First-principles data

1. uncovered (111) face of rhodium, surface Rh atom (bonded to 9 Rh, and to Cl of the adsorbate; 0.1 Å above the adsorbate-free surface's top heavy atom) beside intact adsorbed HfCl4, surface coverage 1.01 nm⁻²: r2SCAN on r2SCAN+rVV10 geometries ground-state q_Bader(Rh) 0.07 e, Q_Bader of Rh (final state, incl. core-hole charge) -0.05 e